| Compound | Symmetry | System | Theory | Remark | Isotropic ¹⁷⁷Hf hyperfine coupling a [MHz] | Axial ¹⁷⁷Hf hyperfine coupling b (A∥ = a + 2b) [MHz] |
|---|---|---|---|---|---|---|
| baddeleyite-type HfO2 | - | In-vacancy pair (In_Hf–v_O), charge -2, spin 1/2, on the O site with 3 Hf at a mean 2.08 Å, about C1 symmetry, nucleus: Hf with 7 O at 2.08 to 2.23 Å, 3.33 Å from the atom with the most spin | r2SCAN on HSE06 geometries | hardly checked against measurements for such a metal; the orbital term is left out, and may be large; the isotropic part lacks core polarization | -18.3 | 3.05 |
| zircon-type HfSiO4 | - | B atom occupying a Si lattice site (B_Si), charge 0, spin 1/2, about Cs symmetry, nucleus: Hf with 8 O at 2.12 to 2.31 Å, 4.42 Å from the atom with the most spin | PBEsol on HSE06 geometries | the isotropic part lacks core polarization | -2.76 | -0.11 |
| ordered Hf0.5Zr0.5O2 | Pc, #7 | La atom occupying a Hf lattice site (La_Hf), polar orthorhombic phase, Hf and Zr in alternate (001) planes, charge +1, spin 1, about C1 symmetry, nucleus: Hf with 7 O at 2.02 to 2.25 Å, 7.2 Å from the atom with the most spin | DD-PBE0 on HSE06 geometries | a lower, rearranged state exists; the defect's images may have set the spin's place; the isotropic part lacks core polarization | -11.8 | -0.43 |